{"formula": "Ca4AsSeSCl", "sg": "I-4m2", "case": "+0.5% uniaxial strain along [100]", "xc": "B3LYP", "theoretical minimum direct band gap [eV]": 2.669}
{"formula": "SrSe", "sg": "R3m", "xc": "DD-r²SCANH", "theoretical minimum direct band gap [eV]": 4.127, "experiment": "SrSe (NaCl structure, Fm-3m): smallest direct gap 4.47 eV (2 K, at X)"}
{"formula": "BaP2O6", "sg": "P-31m", "xc": "DFT-LDA", "theoretical minimum direct band gap [eV]": 5.136}
{"formula": "SrSnWO6", "sg": "P312", "xc": "DD-RSH-CAM", "theoretical minimum direct band gap [eV]": 5.695}
{"formula": "Na2SnGeCl6", "sg": "R3", "xc": "DFT-LDA", "theoretical minimum direct band gap [eV]": 2.626}
{"formula": "SrCP2", "sg": "R-3m", "xc": "HSE06@PBE", "theoretical minimum direct band gap [eV]": 1.619}
{"formula": "LiVF6", "sg": "C2/m", "case": "+2.4% uniaxial deformation along [001], cell otherwise fixed", "xc": "v2-sregTM", "theoretical minimum direct band gap [eV]": 3.227}
{"formula": "GaPbO3", "sg": "P-31m", "xc": "HSE06 hybrid DFT", "theoretical minimum direct band gap [eV]": 0.936}
{"formula": "GaO", "sg": "Immm", "case": "under an applied pressure of 2 GPa", "xc": "Hartree-Fock", "theoretical minimum direct band gap [eV]": 10.79}
{"formula": "PbZnSn2Se4", "sg": "C2/m", "case": "lattice fixed to that of PbCdSn2Se4", "xc": "DFT (PBEsol)", "theoretical minimum direct band gap [eV]": 0.562}
{"formula": "RbGeAs", "sg": "P3m1", "xc": "HSE06 hybrid DFT", "theoretical minimum direct band gap [eV]": 0.556}
{"formula": "CsSnH", "sg": "Ama2", "xc": "optB86b-vdW", "theoretical minimum direct band gap [eV]": 0.773}